an adlayer of CH3O on Si-terminated CoSi2(111), 1.12 nm² cell by RPBE//rev-vdW-DF2 (remark: not checked against measurements; the surface itself rearranges; the thin slab's top layer has slid) → mean formation energy per adsorbate (6.3 per nm², against CH4(g), H2O(g) and H2(g)) 0.80 eV, mean formation energy per adsorbate (8.1 per nm², against CH4(g), H2O(g) and H2(g)) 0.86 eV, mean formation energy per adsorbate (9.0 per nm², against CH4(g), H2O(g) and H2(g)) 1.10 eV, mean formation energy per adsorbate (9.9 per nm², against CH4(g), H2O(g) and H2(g)) 1.25 eV
copper (111) surface with adsorbed CH$_{3}$O, A = 0.9 nm² by rev-vdW-DF2 (remark: the surface itself rearranges; at best metastable in rev-vdW-DF2; a forced packing, past saturation) → mean formation energy per adsorbate (11.1 per nm², against CH4(g), H2O(g) and H2(g)) 1.62 eV
an adlayer of SiH on Co/Si-terminated CoSi(100), 1.17 nm² cell by optB88-vdW//rev-vdW-DF2 (remark: not checked against measurements; the surface itself rearranges) → mean formation energy per adsorbate (13.7 per nm², against SiH4(g) and H2(g)) -0.30 eV, mean formation energy per adsorbate (14.5 per nm², against SiH4(g) and H2(g)) -0.22 eV
an adlayer of CH3O on Sc/Si-terminated ScSi(010) (axes c < a < b), 1.16 nm² cell by rev-vdW-DF2 (remark: not checked against measurements; the program warned about an electronic state) → mean formation energy per adsorbate (4.3 per nm², against CH4(g), H2O(g) and H2(g)) -0.71 eV, mean formation energy per adsorbate (6.0 per nm², against CH4(g), H2O(g) and H2(g)) -0.64 eV, mean formation energy per adsorbate (6.9 per nm², against CH4(g), H2O(g) and H2(g)) -0.61 eV
an adlayer of Cp on Ir(111), 1.61 nm² cell by r2SCAN+rVV10//rev-vdW-DF2 (remark: not checked against measurements; at best metastable in rev-vdW-DF2; a forced packing, past saturation) → mean formation energy per adsorbate (5.0 per nm², against CH4(g) and H2(g)) 6.37 eV
adlayer of dmap on Ni-terminated δ-Ni2Si(100) (axes b < a < c), 1.05 nm² cell, dmap: 1-dimethylamino-2-propoxide by optB88-vdW//rev-vdW-DF2 (remark: not checked against measurements) → mean formation energy per adsorbate (1.0 per nm², against CH4(g), H2O(g), NH3(g) and H2(g)) 2.38 eV, mean formation energy per adsorbate (1.9 per nm², against CH4(g), H2O(g), NH3(g) and H2(g)) 2.65 eV, mean formation energy per adsorbate (2.9 per nm², against CH4(g), H2O(g), NH3(g) and H2(g)) 2.92 eV, mean formation energy per adsorbate (3.8 per nm², against CH4(g), H2O(g), NH3(g) and H2(g)) 3.41 eV
an adlayer of atomic Br on Mo(110), 1.12 nm² cell by RPBE//rev-vdW-DF2 → mean formation energy per adsorbate (8.0 per nm², against Br2(g)) -1.93 eV, mean formation energy per adsorbate (8.9 per nm², against Br2(g)) -1.75 eV, mean formation energy per adsorbate (10.7 per nm², against Br2(g)) -1.40 eV
an adlayer of atomic Si on Si-terminated Mo3Si(110), 1.35 nm² cell by r2SCAN+rVV10//rev-vdW-DF2 (remark: not checked against measurements) → mean formation energy per adsorbate (0.7 per nm², against SiH4(g) and H2(g)) -0.52 eV, mean formation energy per adsorbate (3.0 per nm², against SiH4(g) and H2(g)) -0.54 eV, mean formation energy per adsorbate (5.9 per nm², against SiH4(g) and H2(g)) -0.50 eV, mean formation energy per adsorbate (8.9 per nm², against SiH4(g) and H2(g)) -0.35 eV, mean formation energy per adsorbate (11.8 per nm², against SiH4(g) and H2(g)) -0.27 eV, mean formation energy per adsorbate (14.8 per nm², against SiH4(g) and H2(g)) -0.18 eV
SiH$_{3}$ adlayer on the Si-terminated Mo$_{5}$Si$_{3}$(110) surface, A = 1.01 nm² by rev-vdW-DF2 (remark: not checked against measurements) → mean formation energy per adsorbate (8.0 per nm², against SiH4(g) and H2(g)) -0.51 eV, mean formation energy per adsorbate (9.0 per nm², against SiH4(g) and H2(g)) -0.34 eV
CN-covered Mo/Si-terminated tetragonal MoSi$_{2}$(110), A = 1.25 nm² by RPBE//rev-vdW-DF2 (remark: not checked against measurements; at best metastable in rev-vdW-DF2) → mean formation energy per adsorbate (8.0 per nm², against CH4(g), NH3(g) and H2(g)) 3.24 eV
layer of surface-bound C atoms on (021)-oriented ZrSi$_{2}$ with silicon termination (unit cell with c < a < b), A = 0.92 nm² by optB88-vdW//rev-vdW-DF2 (remark: not checked against measurements) → mean formation energy per adsorbate (1.1 per nm², against CH4(g) and H2(g)) 1.30 eV, mean formation energy per adsorbate (4.4 per nm², against CH4(g) and H2(g)) 1.66 eV
layer of CH$_{3}$O adsorbed on the silicon-terminated (021) face of C49-TiSi$_{2}$ (indexed with a < c < b), A = 1.36 nm² by rev-vdW-DF2 (remark: not checked against measurements) → mean formation energy per adsorbate (0.7 per nm², against CH4(g), H2O(g) and H2(g)) -0.38 eV, mean formation energy per adsorbate (3.7 per nm², against CH4(g), H2O(g) and H2(g)) -0.21 eV, mean formation energy per adsorbate (5.2 per nm², against CH4(g), H2O(g) and H2(g)) -0.11 eV, mean formation energy per adsorbate (7.4 per nm², against CH4(g), H2O(g) and H2(g)) 0.00 eV
CH adlayer on the Si-terminated NiSi$_{2}$(111) surface, A = 1.15 nm² by r2SCAN+rVV10//rev-vdW-DF2 (remark: not checked against measurements; the surface itself rearranges) → mean formation energy per adsorbate (5.2 per nm², against CH4(g) and H2(g)) 1.73 eV, mean formation energy per adsorbate (9.5 per nm², against CH4(g) and H2(g)) 1.76 eV, mean formation energy per adsorbate (10.4 per nm², against CH4(g) and H2(g)) 1.81 eV
adlayer of Cp on Si-terminated PtSi(011) (axes b < a < c), A = 1.58 nm² by r2SCAN+rVV10//rev-vdW-DF2 (remark: not checked against measurements) → mean formation energy per adsorbate (0.6 per nm², against CH4(g) and H2(g)) 5.26 eV, mean formation energy per adsorbate (1.3 per nm², against CH4(g) and H2(g)) 5.24 eV, mean formation energy per adsorbate (1.9 per nm², against CH4(g) and H2(g)) 5.28 eV, mean formation energy per adsorbate (2.5 per nm², against CH4(g) and H2(g)) 5.30 eV, mean formation energy per adsorbate (3.2 per nm², against CH4(g) and H2(g)) 5.46 eV, mean formation energy per adsorbate (3.8 per nm², against CH4(g) and H2(g)) 5.55 eV
rhodium (211) surface with adsorbed CHC, A = 1.07 nm² by rev-vdW-DF2 → mean formation energy per adsorbate (0.9 per nm², against CH4(g) and H2(g)) 1.49 eV, mean formation energy per adsorbate (2.8 per nm², against CH4(g) and H2(g)) 1.53 eV, mean formation energy per adsorbate (3.7 per nm², against CH4(g) and H2(g)) 1.72 eV, mean formation energy per adsorbate (4.7 per nm², against CH4(g) and H2(g)) 1.91 eV, mean formation energy per adsorbate (5.6 per nm², against CH4(g) and H2(g)) 2.04 eV, mean formation energy per adsorbate (6.6 per nm², against CH4(g) and H2(g)) 2.21 eV
SiCl adlayer on Si-terminated MnP-type RhSi(011) (b < a < c), A = 1.58 nm² by optB88-vdW//rev-vdW-DF2 (remark: not checked against measurements) → mean formation energy per adsorbate (0.6 per nm², against SiH4(g), HCl(g) and H2(g)) -1.52 eV, mean formation energy per adsorbate (2.5 per nm², against SiH4(g), HCl(g) and H2(g)) -1.81 eV, mean formation energy per adsorbate (5.1 per nm², against SiH4(g), HCl(g) and H2(g)) -1.79 eV, mean formation energy per adsorbate (6.3 per nm², against SiH4(g), HCl(g) and H2(g)) -1.65 eV, mean formation energy per adsorbate (7.6 per nm², against SiH4(g), HCl(g) and H2(g)) -1.58 eV, mean formation energy per adsorbate (10.1 per nm², against SiH4(g), HCl(g) and H2(g)) -1.25 eV
CHC on TiN(100) with mixed N/Ti termination, A = 1.07 nm² by optB88-vdW//rev-vdW-DF2 (remark: not checked against measurements; the surface itself rearranges) → mean formation energy per adsorbate (5.6 per nm², against CH4(g) and H2(g)) 4.08 eV, mean formation energy per adsorbate (7.5 per nm², against CH4(g) and H2(g)) 4.15 eV, mean formation energy per adsorbate (9.3 per nm², against CH4(g) and H2(g)) 4.30 eV
adlayer of TiCp on Si-terminated TiSi(210) (axes b < c < a), A = 1.95 nm² by r2SCAN+rVV10//rev-vdW-DF2 (remark: not checked against measurements; may be too high, as it was run without spin) → mean formation energy per adsorbate (1.0 per nm², against Ti(s), CH4(g) and H2(g)) 4.75 eV, mean formation energy per adsorbate (2.1 per nm², against Ti(s), CH4(g) and H2(g)) 4.78 eV
ruthenium (10-11) surface with adsorbed CH$_{3}$O, A = 0.93 nm² by RPBE//rev-vdW-DF2 → mean formation energy per adsorbate (9.7 per nm², against CH4(g), H2O(g) and H2(g)) 1.62 eV, mean formation energy per adsorbate (10.8 per nm², against CH4(g), H2O(g) and H2(g)) 1.98 eV
an adlayer of SiH3 on Ni/Si-terminated NiSi(010) (axes b < a < c), 1.16 nm² cell by RPBE//rev-vdW-DF2 (remark: not checked against measurements) → mean formation energy per adsorbate (3.5 per nm², against SiH4(g) and H2(g)) -0.40 eV, mean formation energy per adsorbate (4.3 per nm², against SiH4(g) and H2(g)) -0.37 eV, mean formation energy per adsorbate (5.2 per nm², against SiH4(g) and H2(g)) -0.31 eV, mean formation energy per adsorbate (6.9 per nm², against SiH4(g) and H2(g)) -0.11 eV
cobalt (0001) surface with adsorbed CH$_{3}$O, A = 0.85 nm² by rev-vdW-DF2 (remark: not checked against measurements) → mean formation energy per adsorbate (8.2 per nm², against CH4(g), H2O(g) and H2(g)) 0.62 eV, mean formation energy per adsorbate (9.4 per nm², against CH4(g), H2O(g) and H2(g)) 0.76 eV, mean formation energy per adsorbate (10.6 per nm², against CH4(g), H2O(g) and H2(g)) 0.97 eV
an adlayer of atomic Ta on N-terminated ε-TaN(10-11), 1.12 nm² cell by optB88-vdW//rev-vdW-DF2 (remark: not checked against measurements; at best metastable in rev-vdW-DF2) → mean formation energy per adsorbate (15.2 per nm², against Ta(s)) 0.53 eV, mean formation energy per adsorbate (16.1 per nm², against Ta(s)) 0.75 eV
platinum (111) surface with adsorbed SiCl, A = 1.29 nm² by rev-vdW-DF2 (remark: the surface itself rearranges; at best metastable in rev-vdW-DF2) → mean formation energy per adsorbate (8.6 per nm², against SiH4(g), HCl(g) and H2(g)) -2.62 eV, mean formation energy per adsorbate (9.3 per nm², against SiH4(g), HCl(g) and H2(g)) -2.45 eV
nickel (111) surface with adsorbed OH, A = 0.85 nm² by rev-vdW-DF2 (remark: not checked against measurements; at best metastable in rev-vdW-DF2) → mean formation energy per adsorbate (14.2 per nm², against H2O(g) and H2(g)) 0.11 eV, mean formation energy per adsorbate (15.3 per nm², against H2O(g) and H2(g)) 0.23 eV